[DFT-r2SCAN] YNi4Sn (space group Cmmm): single-crystal elastic constant C44 = 41.9 GPa, single-crystal elastic constant C55 = 95.3 GPa, single-crystal elastic constant C66 = 59.5 GPa
[r²SCAN+U] BaFe(SeO4)2 (space group P-1): hydrostatic pressure coefficient of the energy gap = -2.4 meV/GPa, computed band gap volume deformation potential = 0.12 eV, computed V(∂Eg^dir/∂V) = 0.42 eV, logarithmic derivative of the magnetic moment with respect to volume = 0.00, incompressibility K = 50.8 GPa
[DFT-r2SCAN] Ag5Au6Zn (space group C2/m): N_4d(EF) of Ag in states/(eV·Ag atom) = 0.043, N_5d(EF) of Au in states/(eV·Au atom) = 0.091, N_3d(EF) of Zn in states/(eV·Zn atom) = 0.005
[DFT-r2SCAN] HfNbSn (space group P4/nmm), 119Sn Mössbauer spectroscopy: Sn Mössbauer shift δ (w.r.t. CaSnO3 or SnO2) = 1.58 mm/s, ΔEQ(Sn) = 0.35 mm/s, electric field gradient Vzz at Sn = -4.19 ×10²¹ V/m², Sn-site field-gradient asymmetry parameter = 0.00
[DFT-r2SCAN] SrCaMg6 (space group Amm2): worst-axis ρ0λ = 17.2 ×10⁻¹⁶ Ω m²
[r²SCAN+U] SrLaCoO4 (space group I4mm): average volume per atom = 12.7 A^3/atom
[r²SCAN+rVV10] NaLa4Se5 (space group I4/m): real part of the dielectric function at 633 nm = 2.3, Im(ε) at 633 nm = 2.1
[DFT-r2SCAN] Pr2Ni5B4 (space group C2/m): mean atoms-in-molecules (AIM) charge on Pr = 1.55 e, mean atoms-in-molecules (AIM) charge on Ni = -0.22 e, mean atoms-in-molecules (AIM) charge on B = -0.50 e